PET-MAD-S 1.6 (machine-learned potential) predicts that ordered Cd0.4Zn0.6Se (No. 160) has an atomic volume of 25.1 Å³ per atom.
r2SCAN predicts that SnZrCu4S6 (No. 8) has an atomic volume of 19.9 Å³ per atom.